| Compound | Symmetry | Case | Theory | Mean density of states in a window of roughly ±0.2 eV centred on EF [states/eV per atom] |
|---|---|---|---|---|
| tetragonal Al1 Cd1 Cu2 Y1 | I4mm, #107 | P = 5 GPa | DFT (PBEsol) | 0.616 |